{"formula": "HMgSbSr", "sg": "P3m1, #156", "case": "temperature: 600, doping: 20", "xc": "a constant relaxation time in r2SCAN with spin-orbit coupling", "Seebeck coefficient with 10²⁰ electrons per cm³ at 600 K from the bands alone [μV/K]": -223, "Seebeck coefficient with 10²⁰ holes per cm³ at 600 K from the bands alone [μV/K]": 170}
{"formula": "NaCl-type HLi", "case": "temperature: 600, bands: hse06, doping: 20", "xc": "Boltzmann transport at a constant relaxation time (r2SCAN's bands fitted to HSE06's, with spin-orbit coupling)", "Seebeck coefficient with 10²⁰ electrons per cm³ at 600 K from the bands alone [μV/K]": -196, "conductivity mass with 10²⁰ electrons per cm³ at 600 K [mₑ]": 0.31, "complexity factor with 10²⁰ electrons per cm³ at 600 K": 5.8, "peak power factor with electrons at 600 K for 10 fs [μW/(cm K²)]": 38.4, "peak power factor with electrons at 600 K for 10 fs along the best axis [μW/(cm K²)]": 38.4, "ratio of the best axis's peak power factor with electrons at 600 K to the worst axis's at that doping": 1.0}
{"formula": "CsPbSb", "sg": "Cmc21", "case": "temperature: 600, doping: 20", "xc": "a constant relaxation time in r2SCAN with spin-orbit coupling", "Seebeck coefficient with 10²⁰ electrons per cm³ at 600 K from the bands alone [μV/K]": -201, "Seebeck coefficient with 10²⁰ holes per cm³ at 600 K from the bands alone [μV/K]": 166}
{"formula": "PbTe", "sg": "P63/mmc", "case": "temperature: 600, bands: hse06, doping: 20", "xc": "Boltzmann transport at a constant relaxation time (r2SCAN's bands fitted to HSE06's, with spin-orbit coupling)", "Seebeck coefficient with 10²⁰ electrons per cm³ at 600 K from the bands alone [μV/K]": -111, "conductivity mass with 10²⁰ electrons per cm³ at 600 K [mₑ]": 0.22, "complexity factor with 10²⁰ electrons per cm³ at 600 K": 2.9, "peak power factor with electrons at 600 K for 10 fs [μW/(cm K²)]": 16.4, "peak power factor with electrons at 600 K for 10 fs along the best axis [μW/(cm K²)]": 18.4, "ratio of the best axis's peak power factor with electrons at 600 K to the worst axis's at that doping": 1.3}
{"formula": "Te2TlY", "sg": "R-3m, #166", "case": "temperature: 600, bands: hse06, doping: 20", "xc": "Boltzmann transport at a constant relaxation time (r2SCAN's bands fitted to HSE06's, with spin-orbit coupling)", "Seebeck coefficient with 10²⁰ electrons per cm³ at 600 K from the bands alone [μV/K]": -288, "conductivity mass with 10²⁰ electrons per cm³ at 600 K [mₑ]": 0.62, "complexity factor with 10²⁰ electrons per cm³ at 600 K": 6.5, "peak power factor with electrons at 600 K for 10 fs [μW/(cm K²)]": 52.9, "peak power factor with electrons at 600 K for 10 fs along the best axis [μW/(cm K²)]": 78.1, "ratio of the best axis's peak power factor with electrons at 600 K to the worst axis's at that doping": 26.8}
{"formula": "AuKTe", "sg": "Cmcm, #63", "case": "temperature: 600, doping: 20", "xc": "a constant relaxation time in r2SCAN", "Seebeck coefficient with 10²⁰ electrons per cm³ at 600 K from the bands alone [μV/K]": -141, "Seebeck coefficient with 10²⁰ holes per cm³ at 600 K from the bands alone [μV/K]": 252}
{"formula": "KH", "sg": "Fm-3m", "case": "temperature: 600, bands: hse06, doping: 20", "xc": "Boltzmann transport at a constant relaxation time (r2SCAN's bands fitted to HSE06's, with spin-orbit coupling)", "Seebeck coefficient with 10²⁰ electrons per cm³ at 600 K from the bands alone [μV/K]": -236, "conductivity mass with 10²⁰ electrons per cm³ at 600 K [mₑ]": 0.53, "complexity factor with 10²⁰ electrons per cm³ at 600 K": 4.2, "peak power factor with electrons at 600 K for 10 fs [μW/(cm K²)]": 36.9, "peak power factor with electrons at 600 K for 10 fs along the best axis [μW/(cm K²)]": 36.9, "ratio of the best axis's peak power factor with electrons at 600 K to the worst axis's at that doping": 1.0}
{"formula": "TlScTe2", "sg": "R-3m", "case": "temperature: 600, bands: hse06, doping: 20", "xc": "Boltzmann transport at a constant relaxation time (r2SCAN's bands fitted to HSE06's, with spin-orbit coupling)", "Seebeck coefficient with 10²⁰ electrons per cm³ at 600 K from the bands alone [μV/K]": -311, "conductivity mass with 10²⁰ electrons per cm³ at 600 K [mₑ]": 0.80, "complexity factor with 10²⁰ electrons per cm³ at 600 K": 5.8, "peak power factor with electrons at 600 K for 10 fs [μW/(cm K²)]": 52.0, "peak power factor with electrons at 600 K for 10 fs along the best axis [μW/(cm K²)]": 75.6, "ratio of the best axis's peak power factor with electrons at 600 K to the worst axis's at that doping": 15.8}